1. anatase TiO2 (space group I41/amd), Ge on Ti's site: hybrid DFT (HSE06) lowest stable net charge 0.00 e
2. HfZrO4 (space group P-1), Si on Zr's site, an ordered alloy: hybrid DFT (HSE06) lowest stable net charge -2 e
3. cubic zinc telluride, W atom occupying a Zn lattice site (W_Zn): r2SCAN+rVV10 with HSE06 band edges (remark: a further charge may be stable; a charge may not be stable) lowest stable net charge -2 e
4. ZnInGaO₄ (indium gallium zinc oxide) (space group #160), Ir atom occupying an In lattice site (Ir_In): DD-RSH-CAM (remark: a further charge may be stable) lowest stable net charge 0.00 e
5. h-boron nitride, Si atom occupying a N lattice site (Si_N): DD-RSH-CAM (remark: a charge may not be stable; this method missed its lab check) lowest stable net charge -2 e
6. magnesium aluminate spinel (space group #227), As interstitial defect (Asᵢ): DD-RSH-CAM (remark: a lower state may be missing; the guest may have taken a host atom's site; a further charge may be stable; this method missed its lab check) lowest stable net charge -3 e
7. 2H-tungsten disulfide, Be atom occupying a W lattice site (Be_W): hybrid DFT (HSE06) (remark: a lower state may be missing) lowest stable net charge -2 e
8. ZB indium phosphide, Cr interstitial defect (Crᵢ): DD-RSH-CAM (remark: a lower state may be missing; a further charge may be stable; this method missed its lab check) lowest stable net charge 0.00 e
9. 3C-SiC (space group F-43m), Zn on C's site: DD-RSH-CAM (remark: a further charge may be stable; a charge may not be stable) lowest stable net charge -1 e
10. β-molybdenum disilicide (space group #180), N atom occupying a Si lattice site (N_Si): r2SCAN with HSE06 band edges (remark: a charge may not be stable; a further charge may be stable; this method missed its lab check) lowest stable net charge -5 e
11. wurtzite AlN (space group P63mc), As on Al's site: hybrid DFT (HSE06) (remark: a charge may not be stable; a further charge may be stable) lowest stable net charge -4 e
12. HfO2 (space group Pca21), Cu on Hf's site: r2SCAN with HSE06 band edges (remark: a further charge may be stable; this method missed its lab check) lowest stable net charge -3 e
13. rutile SnO2 (space group P42/mnm), In on Sn's site: DD-RSH-CAM (remark: a lower state may be missing; a further charge may be stable; this method missed its lab check) lowest stable net charge -1 e
14. zinc-blende InAs (space group F-43m), B on As's site: r2SCAN+rVV10 with HSE06 band edges (remark: a further charge may be stable; a charge may not be stable; this method missed its lab check) lowest stable net charge -2 e
15. wurtzite beryllium oxide, Co atom occupying a Be lattice site (Co_Be): r2SCAN with HSE06 band edges (remark: this method missed its lab check) lowest stable net charge -3 e
16. cubic yttrium oxide, C atom occupying an Y lattice site (C_Y), 24d Wyckoff site with 6 oxygen neighbors, average site–O distance 2.28 Å: DD-RSH-CAM (remark: the carriers may be the host's own; a charge may not be stable; this method missed its lab check) lowest stable net charge -3 e